DFT results

monoclinic AgInTeSe [Cc] (67% unlike-species pairs, P1 ordering) was studied in MACE-MPA-0 (machine-learned potential), where its total-energy difference E − E(ordered I212121) equals -6.228 meV per atom.

Within rVV10, C5H5ClIP [P21/m] (remark: without LO-TO splitting) is found to have an ω_max(Γ) of 3091 cm-1.

orthorhombic Cs2CdPb [Cmcm] was studied in DFT (r2SCAN), where its Debye temperature ΘD from the average sound velocity equals 86.92 K.

Within DFT (r2SCAN), Sc3Zr3VBi2 [P-62m] is found to have a density ρ of 7.090 g cm⁻³, a mean distance to the closest neighbouring atom of 2.872 Å, an a of 7.717 Å, a lattice constant c of 3.984 Å and a mean distance between the scandium site and the 2 closest atoms of 2.695 Å.

Within DFT (PBEsol), cubic Sr2NH [Fd-3m] is found to have a harmonic mean of the directional hole effective masses of 4.130 m0.

Within WC, trigonal InGaAlAs3 [P3m1] (remark: doubtful: it includes the strain energy of another functional's geometry) is found to have an enthalpy of formation of -0.31 eV per atom.

trigonal Ba2SrScTi2O9 [P-3m1] was studied in HSEsol, where its theoretical bandgap energy equals 0.00 eV.

Within PBEsol+DMFT, trigonal VPt2Se3Te3 [P3m1] is found to have a maximum PM-phase persistent d-shell moment of 2.103 μB and a largest instantaneous d-electron local moment of 2.570 μB.